First-principles data

- Ag2LiGaF6 (space group Fm-3m), on the lattice of K2LiGaF6: DD-r2SCANH calculated band gap E_g 6.79 eV
- Ga2BN2P (space group Imm2, No. 44): PET-OMat-S (machine-learned potential) mean atomic volume 11.9 A^3/atom